Simulation summary

Formula & Symmetry & Case & Functional & E$_{form}$ [eV] \\
\hline
Sn$_{3}$AgK & No. 107 & neutral Sn-site vacancy, Sn-rich chemical potentials & r2SCAN+rVV10 & 0.78 \\
Mg$_{2}$BiO$_{4}$ & No. 12 & neutral Bi-site vacancy, Bi-rich chemical potentials & r²SCAN & 1.87 \\
Ni2GeO4 & Fd-3m & neutral O vacancy, O-rich & r²SCAN & 3.98 \\
AlGaAsP & No. 160 & neutral Al-site vacancy, Al-rich chemical potentials & r²SCAN & 4.62 \\
InZnAsSe & No. 160 & neutral Zn-site vacancy, Zn-rich chemical potentials & r2SCAN+rVV10 & 2.37 \\
BiNiO$_{5}$As & No. 2 & neutral Ni-site vacancy, Ni-rich chemical potentials & r2SCAN+U & 5.30 \\
Tl$_{2}$GeS$_{3}$ & No. 2 & neutral S-site vacancy, S-rich chemical potentials & r²SCAN & 1.38 \\
GaCu$_{2}$Se$_{2}$S & No. 9 & neutral Cu-site vacancy, Cu-rich chemical potentials & r²SCAN & 1.27 \\
Sn$_{2}$AgSr$_{3}$ & No. 62 & neutral Sr-site vacancy, Sr-rich chemical potentials & r²SCAN & 2.82 \\
LiNbO3-type MgTiO3 & R3c & neutral O vacancy, O-rich & r²SCAN & 6.50 \\
NiTeO$_{4}$ & No. 14 & neutral Ni-site vacancy, Ni-rich chemical potentials & r²SCAN & 4.84 \\
MgAlSiN3 & Cc & neutral N vacancy, N-rich & r²SCAN & 5.61 \\
BiAg$_{3}$Te$_{4}$ & No. 12 & neutral Te-site vacancy, Te-rich chemical potentials & r2SCAN+rVV10 & 1.12 \\
V$_{5}$Si$_{3}$N & No. 193 & neutral N-site vacancy, N-rich chemical potentials & r²SCAN & 1.37 \\
SrZnBi2 & I4/mmm & neutral Bi vacancy, Bi-rich & r2SCAN+rVV10 & 0.94 \\
NbZrN$_{2}$ & No. 194 & neutral N-site vacancy, N-rich chemical potentials & r²SCAN & 1.91 \\